Simulation summary

r2SCAN gives tetragonal Ca2Pd6As2P3 (I4/mmm) a formation enthalpy of -0.7 eV per atom.
r2SCAN gives orthorhombic ScInTe3 (Pnma) a formation enthalpy of -0.9 eV per atom.